Computed values

harmonic transition-state theory on RPBE//rev-vdW-DF2 run on reaction Ru(chd)(CO)3* → Ru(CO)3* + chd* on Al-terminated RuAl(100) precovered with 1.2 chd per nm², 1.61 nm² cell, chd: 1,3-cyclohexadiene (remark: a lower path may have been missed; any barrier to entering the layer is left out; DFT didn't follow the whole path; may be too fast, as any rise to the separated fragments isn't counted) finished: log10 of the reaction probability per collision from the gas (300 °C, if the layer doesn't block it) = -16.4